Compound & Space group & System & Functional & Result \\
\hline
Hf2Mo & Cmcm & +1% uniaxial strain along [010] & r2SCAN & lowest ω$_{opt}$(Γ) (< 0 if imaginary) 73.47 cm-1 \\
V$_{3}$Ta$_{5}$ & P4/mmm & - & PET-OMat-S (machine-learned potential) & lowest ω$_{opt}$(Γ) (< 0 if imaginary) 29.83 cm-1 \\
rhombohedral bismuth(III) telluride & R-3m & -3.6% strain applied along the [1-100] axis & GFN1-xTB (tight binding) & lowest ω$_{opt}$(Γ) (< 0 if imaginary) 44.06 cm-1 \\
Sc$_{2}$HfCu & P4/mmm & - & vdW-DF-cx & lowest ω$_{opt}$(Γ) (< 0 if imaginary) 105.6 cm-1 \\
Hf$_{3}$Se$_{4}$Te$_{2}$ & P3m1 & - & rVV10 & lowest ω$_{opt}$(Γ) (< 0 if imaginary) 17.47 cm-1 \\
RbCN & Pmmn & - & HSE06 & lowest ω$_{opt}$(Γ) (< 0 if imaginary) 40.38 cm-1 \\
NaAlS$_{2}$ & P-4m2 & - & PET-OMAD-S (machine-learned potential) & lowest ω$_{opt}$(Γ) (< 0 if imaginary) 91.99 cm-1 \\
YZr2N3 & I4/mmm & +0.5% biaxial strain in the (001) plane & SevenNet-0 (machine-learned potential) & lowest ω$_{opt}$(Γ) (< 0 if imaginary) 125.2 cm-1 \\
Li$_{2}$PdH$_{6}$ & Fm-3m & - & LDA & lowest ω$_{opt}$(Γ) (< 0 if imaginary) 215.3 cm-1; relative permittivity ε$_{r}$ (electronic contribution, averaged over directions) 5.321; mean long-wavelength refractive index 2.307; optical anisotropy Δn (n$_{e}$ − n$_{o}$) 0.000 \\
RhCu$_{2}$CsCl$_{6}$ & R$\bar{3}$ & at 6 GPa & PBEsol & lowest ω$_{opt}$(Γ) (< 0 if imaginary) 32.20 cm-1 \\
Ag$_{5}$Sn & P-62m & ε$_{biax}$ = +2% in the (0001) plane & PBEsol & lowest ω$_{opt}$(Γ) (< 0 if imaginary) 72.06 cm-1 \\
F$_{6}$RaSn & R$\bar{3}$ & 3 GPa & PBEsol & lowest ω$_{opt}$(Γ) (< 0 if imaginary) 94.36 cm-1; relative permittivity ε$_{r}$ (electronic contribution, averaged over directions) 2.563; mean long-wavelength refractive index 1.601; optical anisotropy Δn (n$_{e}$ − n$_{o}$) 0.033 \\
YAgAu$_{2}$ & P4/mmm & - & PBEsol & lowest ω$_{opt}$(Γ) (< 0 if imaginary) 38.86 cm-1 \\
Ta6Cr2MoCo3 & Immm & - & r2SCAN & lowest ω$_{opt}$(Γ) (< 0 if imaginary) 98.97 cm-1 \\
Y$_{3}$PdAg$_{2}$ & P4/mmm & at 1.5 GPa & PBEsol & lowest ω$_{opt}$(Γ) (< 0 if imaginary) 61.75 cm-1 \\
MgCu$_{2}$SiSe$_{4}$ & Pmn2$_{1}$ & -2.4% strain applied along the [010] axis & r2SCAN & lowest ω$_{opt}$(Γ) (< 0 if imaginary) 45.45 cm-1; relative permittivity ε$_{r}$ (electronic contribution, averaged over directions) 7.059; mean long-wavelength refractive index 2.657 \\